| crystal | theory | remark | thermochemical threshold energy at 0 K [eV] |
|---|---|---|---|
| the gas-phase dissociative electron attachment e⁻ + GaCp3 → GaCp2⁻ (rearranged) + Cp | PBE0-D3(BJ)//ωB97X-D3(BJ) | not checked against measurements | -0.17 |
| gas-phase dissociative ionization e⁻ + NbCl5(SMe2) → NbCl4(SMe2) + Cl⁺ + 2 e⁻ | PBE0-D3(BJ)//ωB97X-D3(BJ) | not checked against measurements | 15.83 |